First-principles data

## K2CuAs (Cmcm, orthorhombic), -2.25% biaxial strain in the (001) plane
PET-OMAD-S (machine-learned potential) results
lowest optical phonon frequency at Γ (imaginary shown as negative): 49.55 cm^-1

## VMo4Si10 (I4/mmm), +1.6% uniaxial strain along [001]
DFT-PBEsol results
electronic density of states near the Fermi level (within about 0.4 eV): 0.209 states/eV per atom
energy relative to the unstrained structure: 4.520 meV atom⁻¹
σ (uniaxial, tension positive): 6.918 GPa